Calculated properties

crystal  space group  case  theory  remark  result
reaction Rh(EtCp)(cod)* → Rh(cyclo[CH2CH2CHCHCH2CHCHCH])(EtCp)* + H* on Rh(211) precovered with 1.1 (EtCp) per nm²  -  1.78 nm² cell, cod: 1,5-cyclooctadiene  rev-vdW-DF2  -  C-H separation at the saddle point for the dissociating bond 1.52 Å; magnitude of the imaginary vibrational wavenumber at the saddle point, slab kept rigid 924 1/cm; net Bader charge of the adsorbate at the transition state -0.38 e; ZPE difference between transition state and initial state -0.22 eV
near-interface Ga dangling bond with three N back-bonds at SiO₂ on both polar faces of GaN  -  0.7 Å into the GaN from interface 1, the Ga face, (0001), of GaN against SiO2, total charge 0, reaction: among the atoms of Ga• + H2S, a step that breaks Ga-O, Ga-O and S-H and forms Ga-H and Ga-S  RPBE  one path at one site in one model; a more direct path may be much lower; the top is that of the reactants' approach, before the bond breaks; not checked against measurements  forward activation energy 0.55 eV; E_a,rev 1.58 eV
an O vacancy near the interface of SiO2 on the polar faces of Al0.25Ga0.75N  -  4.4 Å into the amorphous SiO2 from interface 1, the metal face, (0001), of Al0.25Ga0.75N against SiO2, at a site bonded to 2 Si  r2SCAN  one site in one model; includes a wider rearrangement of the stack; not converged with the cell's size; the same calculation in HSE06 missed its lab check  U_eff = E(q+1) + E(q−1) − 2E(q) at q = +1 0.85 eV
monoclinic ZrO₂  -  complex formed by a magnesium-for-zirconium substitution and an yttrium-for-zirconium substitution, charge 0, spin 1/2, about C1 symmetry, nucleus: O with 1 O at 1.32 Å, 1 Zr at 2.28 Å and 1 Y at 2.40 Å, 1.32 Å from the atom with the most spin  HSE06  -  ¹⁷O isotropic hyperfine coupling constant -41.4 MHz; electron–nuclear dipolar coupling constant T for ¹⁷O (A∥ = A_iso + 2T) -75.0 MHz; Voronoi spin population of the atom 0.416 electrons; s-orbital spin population in the atom's PAW sphere 0.008 electrons; N_p↑ − N_p↓ in the atom's PAW sphere 0.350 electrons
Co  #194  freestanding 1.1 nm (112̄0) film, 9-atomic-layer film with current flowing along [11̄00] at 300 K  RPBE on rescaled PBEsol geometries  not checked against measurements; a lower magnetic state may have been missed  ballistic conductance per unit width 11.0 G₀/nm; ballistic conductance normalised to cross-sectional area 0.755 ×10¹⁵ S/m²; (G_bal/A)/(G_bal/A)_bulk 0.729; relative conductivity σ/σ_bulk (constant-τ approximation, same τ for both) 0.755; percentage of ballistic conductance carried by majority-spin electrons 60 %
Ir(hfac)(CO)2 adsorbed on Ir(111) precovered with 5.6 CO per nm²  -  1.61 nm² cell, hfac: hexafluoroacetylacetonate  rev-vdW-DF2  this method missed its lab check on clean surfaces  adsorption energy E_ads (negative = bound) -1.51 eV; adsorption energy difference from the bare surface (positive if weaker) 1.33 eV
OH-terminated α-cristobalite SiO₂(101) with 4.9 single Si-OH groups per nm²  -  band of the O-H stretch of weakly hydrogen-bonded OH bonded to Hf and Si (one mode per cell) at the reacting site after the step O-HfCl3* + H2Se → O-HfCl2(SeH)* + HCl (earlier: HfCl4 binds at O-H and loses Cl as HCl), 1.6 nm² per periodic cell  rev-vdW-DF2  such values missed their lab check in r2SCAN+rVV10; the product may have lower forms  ω_harm 3421 1/cm
protonolysis reaction SiH₂I₂(g) + CH₃C(O)OH(g) → SiHI₂OC(CH₃)(O)(g) + H₂(g)  -  -  PW6B95-D3(BJ)//ωB97X-D3(BJ)  the same calculation in ωB97M-V missed its lab check on activation energies  H(TS) − H(separated reactants) at 298 K on the singlet (S = 0) surface 70.5 kJ/mol
Ni3Si  Pm-3m  Ir on Si's site  r2SCAN  not checked against measurements  Ir impurity formation energy, referenced to bulk Ir and bulk Si 3.00 eV
a-As₂Se₃  -  reaction As-Se + H2 → As-H + H-Se of one molecule with one As-Se bond, one bond chosen for product stability, 2.52 Å long, coordination 3 Se at the attacked As and 2 As at the leaving Se, angle at that Se 87°  r²SCAN on r²SCAN+rVV10 geometries  barely checked against measurements; a learned potential made the glass; probably about 0.2 eV too low, to judge by coupled cluster on molecules  E_TS (vs. free gas + empty glass) 1.42 eV; E_a (from the molecule's lowest state next to the bond) 1.29 eV
the reaction AlH3(N(CH3)3)* → AlH3* + N(CH3)3* on Mo(110) precovered with 2.3 (Cp) per nm²  -  1.75 nm² cell  r²SCAN+rVV10//rev-vdW-DF2  the same calculation in rev-vdW-DF2 missed its lab check on clean surfaces' barriers; the clean surface was searched harder than the layer; the clean surface's cell may differ in width  change in apparent activation energy relative to the clean surface, both measured from the gas phase -0.08 eV
bare Ru(0001)  -  band of the antisymmetric C-H stretch of CH3 bonded to N (the lower in wavenumber of 2 such; 4 modes per cell) at the reacting site after the step Hf(NMe2)4 → Hf(NMe2)3* + NMe2*, 1.0 nm² cell  PBEsol  not checked against measurements; the product may have lower forms  per-cell infrared absorption intensity for light polarized normal to the surface 55 km/mol
a-InGaZnO (In:Ga:Zn = 2:1:2)  -  Zn atom (bonded to 5 O at 1.97 to 2.23 Å), undefected host, quenched structure no. 6  r2SCAN  such values missed their lab check; a learned potential made the glass  ⁶⁷Zn NMR quadrupolar coupling parameter C_Q -18.9 MHz; EFG tensor asymmetry 0.81
ordered Mg₀.₅Zn₀.₅Se  #115  arsenic interstitial, ordered alloy  DD-RSH-CAM  a lower state may be missing; this method missed its lab check  donor level (1+/0) above E_v 2.08 eV; donor level (1+/0) below E_c 1.67 eV; acceptor level (0/1-) above E_v 2.43 eV; acceptor level (0/1-) below E_c 1.33 eV
amorphous GaZnO_x (Ga/Zn = 1/1)  -  O atom (bonded to 2 Ga and 1 Zn; 3.86 Å from the defect) at interstitial H (charge -1; as H on metal; nearest metals Zn at 1.7 Å, Zn at 1.8 Å, Zn at 2.3 Å, Zn at 2.4 Å and Zn at 2.7 Å)  r2SCAN  such values missed their lab check; a learned potential made the glass; usually not the lowest form at this charge; includes a lasting rearrangement of the glass  C_Q(¹⁷O) 5.70 MHz; EFG tensor asymmetry 0.81
polar orthorhombic (Pca21) Hf0.5Zr0.5O2 with Ti on 12.5% of the cation sites  -  (111) film at +2% biaxial strain, one quasi-random Hf14Zr14Ti4O64 cell, uniform polarization reversal with the polar and spacer layers swapping roles  r²SCAN+rVV10  this method missed its lab check; real films switch at far lower fields  forward-switching intrinsic E_c, from the steepest gradient of the energy–polarization path 8.3 MV/cm; intrinsic coercive field from max. dE/dP along the path, backward switching 8.8 MV/cm
diamond cubic Si  #227  complex formed by a substitutional gold atom and a chromium interstitial, charge +1, spin 1, about C3v symmetry, nucleus: Si with 4 Si at 2.35 to 2.36 Å, 8.21 Å from the atom with the most spin, mean of 3 alike  DD-PBE0 on HSE06 geometries  may be spin-contaminated  Voronoi spin population of the atom -0.028 electrons
TaSi₂  #180  vacancy-mediated migration of iridium, substitutional on the Ta site, paired with a Ta vacancy, chemical potentials limited by the elemental phases or spontaneous vacancy formation, competing compounds neglected  PBEsol on r²SCAN geometries  the same calculation in r2SCAN missed its lab check; an upper bound; a lower path may be missing; diffusion in real samples may be far faster  diffusion activation energy at the equilibrium vacancy concentration under Ta-rich conditions 8.77 eV; diffusion activation energy at the equilibrium vacancy concentration under Si-rich conditions 7.03 eV
hydroxyl-covered wurtzite-type ZnO(0001) bearing 5.6 bridge-bonded OH groups per square nanometer  -  surface Zn atom (bonded to H and 3 O; 1.0 Å below the adsorbate-free surface's top heavy atom) beside reacted SiHMe3 (split into C3H9Si (on O) and H (on Zn)), at a coverage of 0.92/nm²  r²SCAN ΔSCF on r²SCAN+rVV10 geometries  its lab check passed, but had no case like this; the slab has an unscreened polarization field; the slab's own field lowers the top's lines by roughly 0.2 eV against the substrate's; its calibration, in a metal, may not carry over; other products may be lower  Zn 2p3/2 core ionization energy (relative to the vacuum level of the surface with no adsorbate, calibrated using one experimental peak) 1023.99 eV
amorphous In-Ga-Zn oxide (In:Ga:Zn = 1:3:2)  -  Zn atom (bonded to 5 O at 1.94 to 2.20 Å), defect-free, quenched sample 8  r2SCAN  such values missed their lab check; a learned potential made the glass  ⁶⁷Zn NMR quadrupolar coupling parameter C_Q 13.7 MHz; EFG tensor asymmetry 0.72
Sn/Ta(100) (single adatom)  -  -  r²SCAN+rVV10  -  shortest distance to an Ta atom at the most stable adsorption site 2.86 Å; Δz from the clean surface's topmost atom, at the most stable binding site 1.66 Å; q_Bader at the most stable adsorption site -0.84 e; absolute Hirshfeld spin moment of the adatom at its most stable site 0.00 μ_B
hydroxyl-covered monoclinic HfO₂(001) with a bridging OH density of 7.6 × 10¹⁴ cm⁻²  -  Si atom (bonded to 4 F, and to O of the surface) of intact adsorbed SiF4, at a coverage of 0.95/nm²  PBEsol ΔSCF on r²SCAN+rVV10 geometries  its lab check passed, but had no case like this  Si 2p3/2 core ionization energy (relative to the vacuum level of the surface with no adsorbate, calibrated using one experimental peak) 108.42 eV
amorphous InGaO_x (In/Ga = 1/1)  -  O atom (bonded to 3 In at 2.10 to 2.18 Å), undefected host, quenched structure no. 7  HSE06 on r²SCAN geometries  such values missed their lab check; a learned potential made the glass  C_Q(¹⁷O) 5.99 MHz
C-doped GaAlAs₂ (P-4m2, 1.4×10²¹ cm⁻³, 6.25% of As sites substituted)  -  ordered alloy, neutral dopants in a periodic supercell, undoped r2SCAN lattice parameters, without SOC  TASK on r²SCAN geometries  not checked against measurements  dopant-induced shift of the lowest CBM sublevel -0.067 eV; CB-edge spectral weight in the lowest split level 47 %; shift of the second-lowest split CBM level upon doping 0.112 eV; spectral weight carried by the second-lowest level arising from the conduction-band-edge splitting 49 %